Simulation summary

At the r2SCAN with half a core hole level, an O atom (of a hydroxyl; neighbours Ga at 1.88 Å (which has 4 O), In at 2.24 Å (6 O), Zn at 2.25 Å (5 O); H at 1.001 Å; 1.0 Å from the defect) at interstitial H (charge +1; as a hydroxyl; nearest metals Ga at 2.3 Å, Ga at 2.7 Å, Zn at 2.7 Å, In at 2.8 Å and Zn at 3.0 Å) in a-InGaZnO4 cooled at a rate of 270 × 10¹² K/s (1 eV smearing, energy calibration from the experimental ZnO peak position) (remark: not checked against measurements; a learned potential made the glass) shows an O K-edge absorption cross section at the 1st of 3 peaks of 0.89 Mb, an oxygen K-edge photoabsorption cross section at peak 2 of 3 of 1.36 Mb and an O K-edge XANES intensity at the top of peak 3 of 3 (as a cross section) of 1.31 Mb.